DFT results

When CaIrGeSi2 in I4mm is calculated with r²SCAN, the permittivity at 633 nm (ε1) is -7.1 and the permittivity at 633 nm (ε2) is 17.

When Hf5MnRh4 in P4/mmm is calculated with r²SCAN, the plasma frequency is 5.14 eV, the rms Fermi velocity is 5.43 ×10⁵ m/s, the resistivity times mean free path is 10.4 ×10⁻¹⁶ Ω m², the lowest plasma frequency is 3.09 eV, the highest plasma frequency is 5.91 eV and the resistivity times mean free path along best axis is 7.96 ×10⁻¹⁶ Ω m².

When Fr2KPuBr6 in Fm-3m, cubic is calculated with r2SCAN+U, the band centre from the valence band top (filled shells, Br 4p) is -2.01 eV.

We ran r2SCAN+rVV10 on Sc(NH3)(NH2)F2 in P21/c, monoclinic and found that its energy above hull is 0.0 meV/atom, its cohesive energy is 4.27 eV/atom and its density is 2.18 g/cm³.